Computed values

compound	symmetry	experiment	method	result
FeTa3S6	P6322	-	r2SCAN	calculated density 7.40 g/cm³
N2TaZr3	Cmcm, No. 63	-	r2SCAN	volume 15 Å³/atom
NSTa	R-3m, No. 166	-	r²SCAN+rVV10 shifted to the HSE06 gap	n(0) 3.21; electronic part of the relative permittivity (ε_el) 10.3; 589 nm refractive index 3.67; birefringence in the long-wavelength limit 0.475; birefringence Δn at 589 nm 0.780; direct-transition absorption onset at α = 1 × 10⁴ cm⁻¹ 1.56 eV
ZnSe	R3m	ZnSe (F-43m): longitudinal speed of sound 4.27 km/s (298 K), transverse speed of sound 2.46 km/s; ZnSe (cubic, F-43m): Debye temperature 270 K (single crystal)	r2SCAN	Pugh's ratio B/G 2.17; P-wave velocity V_P 4.46 km/s; shear-wave speed c_s 2.38 km/s; average elastic wave velocity v_m 2.66 km/s; θ_Debye 280 K; minimum lattice thermal conductivity 0.64 W/(m K)